Computed values

MgZnSSe in R3m, +1% biaxial strain in the (10-10) plane by PBEsol -> energy relative to the unstrained structure 1.223 meV per atom, mean in-plane stress σ∥ (positive = tensile) 0.945 GPa